Simulation summary

| Formula | Symmetry | System | Theory | Remark | Result |
|---|---|---|---|---|---|
| orthorhombic Sc₇Pd₂Te₂ | Imm2, orthorhombic | - | WC | doubtful: it includes the strain energy of another functional's geometry | ΔHf -0.82 eV per atom |
| La2TaNbO8 | C2 | +1.6% biaxial strain in the (100) plane | TASK | doubtful | directionally averaged hole effective mass (harmonic mean) 1.806 mₑ |
| orthorhombic Zn₄SeSTe₂ | Aem2, orthorhombic | - | PET-MAD-S 1.6+D3(BJ) (machine-learned potential) | - | G_VRH 27.79 GPa; Hill-averaged Young's modulus 71.93 GPa; VRH Poisson's ratio 0.294; vL (polycrystal) 4.200 km/s; polycrystalline transverse sound velocity 2.268 km/s; elastic Debye temperature θD 260.9 K |
| Cd2SnGeP2As2 | C2 | - | hybrid DFT (HSE06) | - | calculated band gap 0.90 eV |
| RbLiPb2S3 | Cm | - | rVV10 | - | directionally averaged hole effective mass (harmonic mean) 1.969 mₑ |
| orthorhombic TiIr₂ | Cmmm, orthorhombic | - | hybrid DFT (HSE06) | - | calculated band gap 0.00 eV |
| tetragonal WRuNi₂ | I4/mmm, tetragonal | - | PET-OMat-S (machine-learned potential) | - | G_VRH 115.4 GPa; Hill-averaged Young's modulus 300.6 GPa; C11 363.7 GPa; C12 238.9 GPa; C13 179.8 GPa; C33 358.5 GPa |
| La3AsS | P21/m | - | DFT (r2SCAN) | - | V/N 29.7 Å^3/atom |
| Sn4AlC2Se | P-6m2 | - | rSCAN | doubtful: it includes the strain energy of another functional's geometry | ΔHf 0.70 eV per atom |
| trigonal W₂VS₄Te₂ | P3m1, trigonal | - | r2SCAN+D3(BJ) | - | magnetic moment per atom 0.11 μB per atom |
| rhombohedral Pb₂La₂ZnW₂O₁₂ | R3̄, rhombohedral | - | DFT (r2SCAN) | doubtful: it includes the strain energy of another functional's geometry | ΔHf -2.53 eV per atom |
| HfV2Sn3 | Cmcm | - | DFT-PBE | - | calculated gap between occupied and unoccupied bands at the sampled k-points (may overestimate the band gap, reported as 0 below 0.1 eV) 0.00 eV |